Simulation summary

According to HSE06 on r2SCAN geometries, an O atom (bonded to 2 In and 1 Zn; 3.81 Å from the defect) at an O vacancy (charge 0; the missing O was bonded to 3 In and 1 Ga; nearest metals In at 2.2 Å, Ga at 2.2 Å, In at 2.4 Å, In at 2.8 Å and In at 3.0 Å) in low-density amorphous InGaZnO4 (5.53 g/cm³) (remark: such values missed their lab check; a learned potential made the glass) has a ¹⁷O quadrupolar coupling constant C_Q of 4.58 MHz.